formula  symmetry  functional  result
Fe₂ZnCl₈  C2/m  r²SCAN+U+rVV10  bulk modulus B 22 GPa
ZrCaGeO₅  P-1  r2SCAN  calculated E_gap 4.53 eV